First-principles data

Sc<sub>3</sub>InAl<sub>2</sub>N<sub>6</sub> (Cm) by SevenNet-l3i5 (machine-learned potential) => shear modulus (Hill average) 89.83 GPa, Young's modulus (Hill average) 233.1 GPa, Poisson's ratio (Hill average) 0.298, longitudinal speed of sound in a polycrystal 7.925 km/s, transverse speed of sound in a polycrystal 4.254 km/s, elastic Debye temperature 639.6 K
WMo (R3), -2.4% biaxial strain in the (10-10) plane by r2SCAN => density of states within about 0.2 eV of the Fermi level 0.454 states/eV per atom, energy relative to the unstrained cell 26.75 meV/atom, mean in-plane stress, positive in tension -10.93 GPa
Zr<sub>4</sub>Sn<sub>2</sub>CN (P-3m1) by PBE => computed band gap 0.0 eV
ordered Ge<sub>0.5</sub>Si<sub>0.5</sub>O<sub>2</sub> (Pc), uniaxial [010] strain of +1% by PBE => hole mass (harmonic mean over directions) 2.526 m_e